Al6PAs5 in P3m1 by PBEsol => lattice constant a 3.993 Å, unit-cell parameter c 19.55 Å